We ran r2SCAN+rVV10 on Ba2BiSe4 [Pbam] and found that its field gradient Vzz (Ba) is -7.33 ×10²¹ V/m², its field gradient's asymmetry (Ba) is 0.37, its quadrupole coupling size (Ba) is 41.8 MHz, its highest NQR line (Ba) is 21.4 MHz, its field gradient Vzz (Bi) is -22.2 ×10²¹ V/m² and its field gradient's asymmetry (Bi) is 0.08.
We ran DFT (r2SCAN) on AlTa$_{7}$N$_{8}$ [Fm$\bar{3}$m] and found that its field gradient Vzz (Al) is 0.00 ×10²¹ V/m².
We ran DFT (r2SCAN) on LiNb(PO$_{4}$)$_{2}$ [C2/m] and found that its field gradient Vzz (Li) is -0.52 ×10²¹ V/m², its field gradient's asymmetry (Li) is 0.00, its quadrupole coupling size (Li) is 0.507 MHz, its highest NQR line (Li) is 0.254 MHz, its field gradient Vzz (Nb) is 3.23 ×10²¹ V/m² and its field gradient's asymmetry (Nb) is 0.47.
When Ca2Ge2Sb [P4/mbm] is calculated with r2SCAN+rVV10, the field gradient Vzz (Ca) is 1.97 ×10²¹ V/m², the field gradient's asymmetry (Ca) is 0.79, the quadrupole coupling size (Ca) is 1.94 MHz, the highest NQR line (Ca) is 0.388 MHz, the field gradient Vzz (Ge) is -10.7 ×10²¹ V/m² and the field gradient's asymmetry (Ge) is 0.38.